{"compound": "(110)-oriented W with a (2×1) superstructure of O in threefold hollows (one O per two surface W atoms)", "system": "reaction Ru(tmm)(CO)3 → Ru(tmm)(CO)2* + CO* (Ru(tmm)(CO)3 = tricarbonyl(trimethylenemethane)ruthenium), 1.13 nm² cell, gas at 10 Pa", "method": "transition-state theory on optB88-vdW//r²SCAN+rVV10", "remark": "r2SCAN+rVV10 missed its lab check on sticking probabilities; a lower path may exist; a lower, reacted state exists; the saddle may be that of another motion", "log10 of the rate constant of the reverse reaction in s⁻¹ at 250 °C": 9.2}
{"compound": "clean Ru(0001)", "system": "tricarbonyl(trimethylenemethane)ruthenium adsorbed on a full inhibitor layer of 1-octanethiol (bound by OctSH → C8H17S* + ½ H2; 5.7 per nm²), less one molecule per cell,, 1.57 nm² cell, gas at 10 Pa", "method": "transition-state theory on optB88-vdW//r²SCAN+rVV10", "remark": "not checked against measurements; the reference layer relaxed to a lower form; with estimated vibrations", "log10 of the equilibrium site occupancy (fraction of sites) by the intact molecule at 250 °C, neglecting reactions": -9.9}
{"compound": "aminated (001) surface of monoclinic HfO2 with bridging NH2 and OH densities of 3.8 and 3.8 nm⁻², respectively", "system": "reaction N-H* + RuO4 → N-RuO3(OH)* (with one of the surface's N pulled off it and onto the Ru in the product's settled form), 1.06 nm² cell, gas at 10 Pa", "method": "transition-state theory on HSE06-D3(BJ)//r²SCAN+rVV10", "remark": "r2SCAN+rVV10 missed its lab check on sticking probabilities; includes a rearrangement of the surface; the product can fall back, so it assumes a further step that takes 1 s; the slab has a lower form", "log₁₀ of the net reaction rate per surface site (s⁻¹) at 150 °C, side reactions ignored": -7.1, "log₁₀ of the net reaction rate per surface site (s⁻¹) at 250 °C, side reactions ignored": -5.6, "log₁₀ of the net reaction rate per surface site (s⁻¹) at 350 °C, side reactions ignored": -4.6, "log₁₀ of the net reaction rate per surface site (s⁻¹) at 450 °C, side reactions ignored": -4.0}
{"compound": "clean c-TaN(100), distorted", "system": "reaction MoO2(acac)2 → C10H13MoO6* + H* (by C-H scission, on the surface's metal atoms; MoO2(acac)2 = bis(acetylacetonato)dioxomolybdenum), 1.54 nm² cell, gas at 10 Pa", "method": "transition-state theory on rev-vdW-DF2//r²SCAN+rVV10", "remark": "this method missed its lab check on sticking probabilities; a structure isn't fully relaxed; assumes that the H is carried off; crowded by its periodic images; its electronic state is in doubt; other bonds change too; the adsorbed molecule has a nearly broken bond; the ideal slab's distortion is peculiar to this cell", "log₁₀ of the net reaction rate per surface site (s⁻¹) at 150 °C, side reactions ignored": 4.2, "log₁₀ of the net reaction rate per surface site (s⁻¹) at 250 °C, side reactions ignored": 4.1, "log₁₀ of the net reaction rate per surface site (s⁻¹) at 350 °C, side reactions ignored": 4.1, "log₁₀ of the net reaction rate per surface site (s⁻¹) at 450 °C, side reactions ignored": 4.0}
{"compound": "a-SiO2 (4.1 OH/nm²)", "system": "reaction O-[C3H9Si]* + TiBr4 → O-TiBr3* + [C3H9Si]Br at a full inhibitor layer of (dimethylamino)trimethylsilane (bound by SiMe3(NMe2) + H* → SiC3H9* + C2H7N; 2.8 per nm²), 1.45 nm² cell", "method": "r²SCAN+rVV10", "remark": "not checked against measurements; one patch of a glass that a learned potential made; the slab has a lower form", "ΔE‡ relative to the separated reactants [eV]": 1.52, "activation barrier from the adsorbed state [eV]": 1.99, "E(adsorbed products) − E(separated reactants) [eV]": 0.01, "net reaction energy with reactants and products at infinite separation [eV]": -0.16}
{"compound": "clean Mo(110)", "system": "reaction CoCp(CO)2 → C7H4CoO2* + H* (by C-H scission; CoCp(CO)2 = dicarbonyl(cyclopentadienyl)cobalt), 1.12 nm² cell", "method": "rev-vdW-DF2//r²SCAN+rVV10", "remark": "r2SCAN+rVV10 missed its lab check on barriers; a structure isn't fully relaxed; the adsorbed molecule has a nearly broken bond", "activation barrier from the adsorbed state [eV]": 0.77}
{"compound": "pristine (100) surface of TiN", "system": "reaction [C6H6N]* + GaMe3 → Me* + [C6H6N]GaMe2 (GaMe3 = trimethylgallium) at a full inhibitor layer of aniline (bound by aniline → C6H6N* + ½ H2; 4.5 per nm²), less one molecule per cell,, 1.78 nm² cell", "method": "r²SCAN+rVV10", "remark": "not checked against measurements", "ΔE‡ relative to the separated reactants [eV]": 0.10, "activation barrier from the adsorbed state [eV]": 0.92, "E(adsorbed products) − E(separated reactants) [eV]": 0.07, "net reaction energy with reactants and products at infinite separation [eV]": 1.42}
{"compound": "amorphous MoO3 with 4.1 × 10¹⁴ OH/cm² (model of Mo native oxide)", "system": "reaction [C5H5N]* + Ru(tmm)(CO)3 → [C5H5N]Ru(tmm)(CO)2* + CO (Ru(tmm)(CO)3 = tricarbonyl(trimethylenemethane)ruthenium) at a full inhibitor layer of pyridine (bound by pyridine → C5H4N* + H*; 2.0 per nm²), less one molecule per cell,, 1.46 nm² cell", "method": "HSE06-D3(BJ)//r²SCAN+rVV10", "remark": "not checked against measurements; a structure isn't fully relaxed; from a constrained structure, not a true saddle; one patch of a glass that a learned potential made", "ΔE‡ relative to the separated reactants [eV]": 1.71, "activation barrier from the adsorbed state [eV]": 2.50}
{"compound": "amorphous Si3N4 with 4.3 NH2 and 4.3 NH per nm², carrying the product of N-H* + MoCp2H2 → N-MoH2(C5H5)* + CpH", "system": "reaction MoH2(C5H5)* + H2 → MoH3(C5H5)* + H* (with that H on an atom that held the fragment), 1.16 nm² cell", "method": "HSE06-D3(BJ)//r²SCAN+rVV10", "remark": "not checked against measurements; its edge-sharing tetrahedra may be unusually reactive; one patch of a glass that a learned potential made; the slab has a lower form", "ΔE‡ relative to the separated reactants [eV]": 0.52, "E(adsorbed products) − E(separated reactants) [eV]": -0.16}
{"compound": "clean Cu(111)", "system": "bis(acetylacetonato)dicarbonylruthenium adsorbed, 1.48 nm² cell", "method": "transition-state theory on optB88-vdW//r²SCAN+rVV10", "remark": "not checked against measurements; the adsorbed molecule has a nearly broken bond", "Arrhenius activation energy of molecular desorption at 250 °C [eV]": 1.35, "log10 of the first-order rate constant for molecular desorption in s⁻¹ at 150 °C": 2.4, "log10 of the first-order rate constant for molecular desorption in s⁻¹ at 250 °C": 5.5, "log10 of the first-order rate constant for molecular desorption in s⁻¹ at 350 °C": 7.6, "log10 of the first-order rate constant for molecular desorption in s⁻¹ at 450 °C": 9.0}
{"compound": "Si0.5Ge0.5(100), with OH on each dimer's Si and H on its Ge, on alternate sides of the row", "system": "tetrakis(dimethylamido)hafnium adsorbed, 1.22 nm² cell, gas at 10 Pa", "method": "transition-state theory on optB88-vdW//r²SCAN+rVV10", "remark": "not checked against measurements; one random arrangement of the alloy", "log10 of the equilibrium site occupancy (fraction of sites) by the intact molecule at 250 °C, neglecting reactions": -9.4}
{"compound": "amorphous WO3 with 4.1 OH per nm² (a model of tungsten's native oxide), carrying the product of O-H* + RuCp2 → O-Ru(C5H5)* + CpH", "system": "reaction Ru(C5H5)* + H2 → RuH(C5H5)* + H* (with that H on an atom that held the fragment), 1.46 nm² cell", "method": "r²SCAN+rVV10", "remark": "not checked against measurements; one patch of a glass that a learned potential made; the path was followed in a higher electronic state; the precursor's own reaction is doubtful", "activation barrier from the adsorbed state [eV]": 1.16, "ΔE‡ relative to the separated reactants [eV]": 1.08, "E(adsorbed products) − E(separated reactants) [eV]": 0.83}